Calculated properties

CdGaSbTe in R3m, No. 160 was studied in PET-OMAD-S (machine-learned potential), where its compression modulus equals 41 GPa.